DFT results

ωB97X-D3(BJ) run on transition state of the gas-phase ligand metathesis of Ni(CH2CHCH2)2 with GeH4 yielding NiH(CH2CHCH2) and GeH3CH2CHCH2, singlet path finished: Ni-C distance (breaking bond) = 2.04 Å, Ni-C Mayer bond order (breaking bond) = 1.12, Ge-H distance (breaking bond) = 2.35 Å, Ge-H Mayer bond order (breaking bond) = 0.12, Ni-H distance (forming bond) = 1.47 Å, Ni-H Mayer bond order (forming bond) = 0.71